First-principles data

Q: What does r²SCAN+rVV10 give for BL ZnIn2S4 (SG #160)?
A: The normal stiffness is 47.6 GPa/nm, the shear stiffness is 14.7 GPa/nm and the gap between the layers' outermost nuclei is 2.934 Å.

Q: What does r²SCAN+SOC give for GaRuCoCr [F-43m, #216]?
A: The orbital moments (spins along [1 −1 1], Cr) is -0.008 μB, the orbital moments (spins along [1 −1 1], Ru) is 0.016 μB, the orbital moments (spins along [110], Cr) is -0.012 μB, the orbital moments (spins along [110], Co) is 0.038 μB and the orbital moments (spins along [110], Ru) is 0.006 μB.